Computed values

## silanol-terminated SiO2(101) in the α-cristobalite structure, αOH = 4.9 OH/nm² (single silanols only), reaction O-SiH3* + H2O2 → O-SiH2(OOH)* + H2 (co-reactant's ligand exchange; following O-H* + SiH3(NiPr2) → O-SiH3* + HNiPr2; the grafted Si is bonded to one O of the surface), 1.63 nm² cell
rev-vdW-DF2//r²SCAN+rVV10 results
remark: r2SCAN+rVV10 missed its lab check on barriers; a lower path may exist
energy barrier measured from the adsorbed state: 1.20 eV
TS energy vs. separated reactants: 0.52 eV
backward barrier from the adsorbed products: 1.59 eV

## In-Ga-Zn oxide (amorphous, 5:1:6 metal atomic ratio), O atom (bonded to 2 In and 1 Zn; 2.59 Å from the defect) at interstitial H (charge -1; as H on metal; nearest metals Zn at 1.7 Å, In at 2.0 Å, In at 2.6 Å, Zn at 3.0 Å and Ga at 3.1 Å)
LAK on r²SCAN geometries results
remark: such values missed their lab check; a learned potential made the glass; usually not the lowest form at this charge; the sign means little, as η is near 1
¹⁷O quadrupole coupling constant (C_Q): 2.83 MHz

## hexagonal MoP
DFT (r2SCAN) results
remark: not checked against measurements
AFS (sum of spin-up and spin-down): 26.9 Å⁻²
mean Fermi velocity vF: 7.06 ×10⁵ m/s
electronic density of states at the Fermi energy, N(EF): 0.369 states/(eV atom)

## gas-phase dissociative electron attachment e⁻ + Zr(OtBu) → Zr⁻ + OtBu
PBE0-D3(BJ)//ωB97X-D3(BJ) results
remark: not checked against measurements; an atom's spin-orbit lowering may be too small
thermochemical threshold at 0 K: 4.26 eV

## elementary step C2H2_ad → 2 CH_ad on Ir(111) with a B precoverage of 23.3 × 10¹⁴ atoms/cm², 1.03 nm² cell
harmonic transition-state theory on optB88-vdW//rev-vdW-DF2 results
remark: the same calculation in rev-vdW-DF2 missed its lab check on clean surfaces' barriers; the saddle has no imaginary mode on a rigid slab; the surface itself rearranges; the layer rearranges into a higher form than its reference, and a lower one may exist; the search may have missed a lower arrangement of the layer
log₁₀ of the surface reaction probability per collision from the gas phase at 300 °C: 0.0

## transition state of the gas-phase reaction HfCpCl3 + Si(OH)(CH3)(OSiH3)2 → Hf(OSi(CH3)(OSiH3)2)Cl3 + CpH, singlet path; second reactant: a molecular model of a silanol beside a methyl; surface modeled: a low-k organosilicate
ωB97X-D3(BJ) results
remark: another of the model's groups binds in the highest saddle, which may lie too low
incipient H–C bond distance: 1.40 Å
Mayer bond index for the forming H-C bond: 0.49

## isolated neutral C–Ne diatomic system, lowest electronic state found, relative to the separate atoms
scalar-relativistic MP2 results
remark: not checked against measurements
pair interaction energy at an interatomic distance of 1.3 Å: 3.678 eV
pair interaction energy at an interatomic distance of 1.4 Å: 2.632 eV
pair interaction energy at an interatomic distance of 1.5 Å: 1.888 eV
pair interaction energy at an interatomic distance of 1.6 Å: 1.346 eV
pair interaction energy at an interatomic distance of 1.8 Å: 0.660 eV
pair interaction energy at an interatomic distance of 2 Å: 0.303 eV

## MoOF4 + SiH4 → Mo(SiH3)(OH)F4 (addition, gas phase)
CCSD(T)//ωB97X-D3(BJ) results
remark: not checked against measurements; its basis overbinds saddles with such heavy atoms, so the barrier is probably too low
enthalpy barrier at 298 K with respect to the free reactants on the singlet potential energy surface: 227.0 kJ/mol

## amorphous In-Ga-Zn oxide (In:Ga:Zn = 5:1:3), In atom (bonded to 6 O; 3.46 Å from the defect) at an O vacancy (charge 0; the missing O was bonded to 3 In and 1 Ga; nearest metals In at 2.0 Å, In at 2.1 Å, In at 2.3 Å, Ga at 2.6 Å and In at 3.5 Å)
LAK on r²SCAN geometries results
remark: such values missed their lab check, which had only other elements; a learned potential made the glass; it may ionize in a larger cell
C_Q (e²qQ/h) of ¹¹⁵In: -150 MHz

## GaNi2Sc (space group Fm-3m), (111) top surface, current in that plane and perpendicular to [10-1], single crystal with fully diffuse surfaces
r²SCAN + a Boltzmann size-effect model results
remark: not checked against measurements; its bulk resistivity comes from a calculation that missed its lab check
ρ(295 K) of a square wire, w = h = 5 nm: 41.3 μΩ-cm
ρ(295 K) of a square wire, w = h = 10 nm: 31.1 μΩ-cm
ρ(295 K) of a square wire, w = h = 20 nm: 26.2 μΩ-cm

## reaction Sc(C2H5)Br2* + H* → ScBr2* + C2H6* on the Al/Sc-terminated Al3Sc(111) surface
harmonic transition-state theory on RPBE//rev-vdW-DF2 results
remark: the saddle is only one stage's, and another may be higher; DFT didn't follow the whole path
common logarithm of the rate constant of the forward reaction in s⁻¹ per site, at 200 °C and unit coverages: 6.3
common logarithm of the rate constant of the forward reaction in s⁻¹ per site, at 300 °C and unit coverages: 7.5
common logarithm of the rate constant of the forward reaction in s⁻¹ per site, at 400 °C and unit coverages: 8.4
log10 of the reverse rate coefficient in s⁻¹ per surface site at 300 °C, for unit coverages of the reacting species: 4.6

## amorphous In-Ga-Zn oxide (In:Ga:Zn = 1:1:2), Ga atom (bonded to 4 O; 3.69 Å from the defect) at an O vacancy (charge +2; the missing O was bonded to 1 In, 1 Ga and 2 Zn; nearest metals Zn at 2.4 Å, In at 2.4 Å, Zn at 2.6 Å, Ga at 2.8 Å and Ga at 3.6 Å)
DFT (r2SCAN) results
remark: not checked against measurements; a learned potential made the glass; includes a lasting rearrangement of the glass; without the cell's charged background, about 0.2 eV higher per unit of positive charge; with the core hole its sign may differ
initial-state contribution to the Ga 1s binding energy shift from the average over Ga atoms in the defect-free film: 0.24 eV
defect-induced initial-state shift in the Ga 1s binding energy of the same atom: 0.33 eV

## In-Ga-Zn oxide (amorphous, 1:1:4 metal atomic ratio), O atom (bonded to 1 In and 3 Zn; 3.14 Å from the defect) at interstitial H (charge -1; as H on metal; nearest metals In at 1.8 Å, In at 2.0 Å, Zn at 3.0 Å, Zn at 3.0 Å and Zn at 3.2 Å)
HSE06 on r²SCAN geometries results
remark: such values missed their lab check; a learned potential made the glass; usually not the lowest form at this charge; includes a lasting rearrangement of the glass
¹⁷O quadrupole coupling constant (C_Q): 1.96 MHz

## amorphous InGaZnO4 (cooled at 3 K/ps), O atom (bonded to 2 In, 1 Ga and 1 Zn at 1.95 to 2.37 Å), defect-free, quenched sample 1
LAK on r²SCAN geometries results
remark: such values missed their lab check; a learned potential made the glass
¹⁷O quadrupole coupling constant (C_Q): 1.42 MHz

## InN, Sb dopant on an In site (Sb(In))
hybrid DFT (HSE06) results
minimum Sb–N interatomic distance in charge state +2: 2.02 Å
displacement of Sb from the lattice site in charge state +2: 0.01 Å

## Si, substitutional Au (Au(Si)), charge +1, spin 1, about Cs symmetry, nucleus: Si with 4 Si at 2.35 to 2.36 Å, 5.95 Å from the atom with the most spin, mean of 2 alike
DD-PBE0 on HSE06 geometries results
remark: the ground state is unsure; the isotropic part lacks core polarization
isotropic HFCC of ²⁹Si: -7.21 MHz
anisotropic ²⁹Si hyperfine constant b (A∥ = a + 2b): -1.99 MHz

## amorphous gallium zinc oxide with an atomic Ga:Zn ratio of 1:2, O atom (bonded to 2 Ga and 1 Zn; 3.58 Å from the defect) at interstitial H (charge -1; as H on metal; nearest metals Ga at 1.5 Å, Zn at 2.2 Å, Zn at 2.3 Å, Zn at 2.9 Å and Zn at 3.4 Å)
DFT (r2SCAN) results
remark: not checked against measurements; a learned potential made the glass; usually not the lowest form at this charge; without the cell's charged background, about 0.2 eV higher per unit of positive charge; with the core hole its sign may differ
initial-state contribution to the O 1s binding energy shift from the average over O atoms in the defect-free film: 0.04 eV
defect-induced initial-state shift in the O 1s binding energy of the same atom: -0.26 eV

## regular Si-Si bond plus added oxygen in the near-interface region of SiO2-covered Si(001) (model 3), 1.6 Å into the Si from interface 1
hybrid DFT (HSE06) results
remark: one site in one model; not checked against measurements
passivation energy relative to O2 molecules (negative if exothermic) with the Fermi level at Si midgap: -4.25 eV
passivation reaction energy (negative if exothermic) from H2O, releasing H2 (Fermi level at mid-gap of Si): -1.63 eV

## reaction TeBr2⁺(g) → TeBr⁺(g) + Br(g)
ωB97M-V//ωB97X-D3(BJ) results
remark: not checked against measurements
ΔE of dissociation at 0 K: 2.07 eV

## CH3O_ad → CH3_ad + O_ad on IrSi (011) (Si-terminated, axes b < a < c)
harmonic transition-state theory on r²SCAN+rVV10//rev-vdW-DF2 results
remark: the same calculation in rev-vdW-DF2 missed its lab check on barriers
decadic logarithm of the forward rate coefficient in s⁻¹ at 200 °C: -11.7
decadic logarithm of the forward rate coefficient in s⁻¹ at 300 °C: -7.6
decadic logarithm of the forward rate coefficient in s⁻¹ at 400 °C: -4.6
log10 of the reverse rate coefficient in s⁻¹ per surface site at 300 °C, for unit coverages of the reacting species: -7.3

## gas-phase dissociative electron attachment e⁻ + TeH(SiMe3) → TeH + SiMe3⁻
CCSD(T)//ωB97X-D3(BJ) results
remark: not checked against measurements
thermochemical threshold at 0 K: 1.97 eV

## CdS (space group P6_3mc), slip by 1/3[1-100] on (0001), in the glide set, under 2% compressive biaxial strain in the plane
DFT (r2SCAN) results
magnitude of the slip vector: 2.356 Å

## dissociative (e,2e) reaction of gas-phase CH2ClBr leading to neutral CHClBr and the H⁺ ion
PBE0-D3(BJ)//ωB97X-D3(BJ) results
thermochemical threshold at 0 K: 17.55 eV

## CoSi2(111) (bare, Si-Co-Si termination), surface Si atom (bonded to 3 Co and 2 Si, and to F of the adsorbate; 0.2 Å below the adsorbate-free surface's top heavy atom) beside reacted SF4 (split into FS (on Co and Si) and 3 × F (on Si)), coverage 0.91 per nm²
r²SCAN ΔSCF on r²SCAN+rVV10 geometries results
remark: its lab check passed, but had no case like this; other products may be lower
Si 2p3/2 core-level binding energy relative to EF (calibrated against one experimental peak): 100.04 eV
Si 2p3/2 BE shift from the substrate signal: 0.65 eV
initial-state Si 2p3/2 chemical shift referenced to the substrate signal: 0.42 eV
Si 2p3/2 final-state shift vs. the substrate line: 0.23 eV